Computed values

β-Ga₂O₃, Sr_Ga center, charge +2, spin 3/2, on the Ga site with 6 O at a mean 2.00 Å, about Cs symmetry, nucleus: Sr with 7 O at 2.33 to 2.76 Å, part of the defect, 2.38 Å from the atom with the most spin | hybrid DFT (HSE06) (remark: a lower, rearranged state exists; a state with opposed spins is lower; the ground state is unsure) | f-electron spin density integrated over the atomic PAW sphere: 0.003 electrons